monoclinic cobalt phosphorus trisulfide [C2/m], two-dimensional (2D) nanosheet, 2-layer stack / DFT (LDA) / E_vac − E_VBM 5.1 eV
tetragonal Hf2NiSi2(100) surface [P4/mbm], 12.3 Å thick film / hybrid DFT (HSE06) (remark: doubtful: it includes the strain energy of another functional's geometry) / surface energy σ 2.2 J m⁻²
monoclinic C3Hf2Nb2(001) surface [C2/m], 10.7 Å thick film / rev-vdW-DF2 (remark: doubtful: it includes the strain energy of another functional's geometry) / surface energy σ 2.6 J m⁻²
IrSr2, film, in (110) orientation,, about 8 Å thick, with platinum in place of the outermost iridium / rev-vdW-DF2 (remark: doubtful) / average DOS within approximately ±0.2 eV of the Fermi level 0.606 states/eV per atom
hexagonal InNi2Y(10-10) surface [P63/mmc], 3.8 Å thick film / DFT (PBEsol) / surface energy σ 1.7 J m⁻²
monoclinic GeSi2Sn3(010) surface [Cm], 4.2 Å slab, dangling bonds saturated with H / HISS / computed bandgap energy 2.8 eV
SrLa5Au6 [C2/m], Ag substituting for Au (next to 6 Au, 6 La and 2 Sr), 1 in 18 / DFT (r2SCAN) / average DOS within approximately ±0.4 eV of the Fermi level 0.765 states/eV per atom
tetragonal AlMo(100) surface [P4/nmm], 4.8 Å thick film / HSEsol / computed bandgap energy 0.0 eV